We ran r2SCAN on ZrNCl (P4/nmm) and found that its formation energy per atom is -1.92 eV/atom. We ran r2SCAN on FOSc (No. 31) and found that its formation energy per atom is -4.01 eV/atom. When AgBr2Cl4Cs2Pb (No. 139) is calculated with r2SCAN+rVV10, the formation energy per atom is -1.51 eV/atom. When RuSbTcTi (No. 216) is calculated with r2SCAN+rVV10, the formation energy per atom is 0.03 eV/atom. We ran r2SCAN on BaHg3Te (P4/nmm) and found that its formation energy per atom is -0.75 eV/atom. We ran rev-vdW-DF2 on NbO2(OCN) (Cm) and found that its formation energy per atom is -1.61 eV/atom. We ran r2SCAN on CNO3Ta (No. 4) and found that its formation energy per atom is -1.83 eV/atom. We ran r2SCAN+rVV10 on C13P2Sr4 (No. 147) and found that its formation energy per atom is -0.42 eV/atom.